Simulation summary

Crystal & Space group & Theory & Field gradient Vzz (Rb) [×10²¹ V/m²] & Field gradient's asymmetry (Rb) & Quadrupole coupling size (Rb) [MHz] & Highest NQR line (Rb) [MHz] & Field gradient Vzz (U) [×10²¹ V/m²] & Field gradient's asymmetry (U) \\
\hline
RbUNbO$_{6}$ & #74 & r2SCAN meta-GGA & -0.73 & 0.38 & 2.35 & 1.20 & 8.35 & 0.28 \\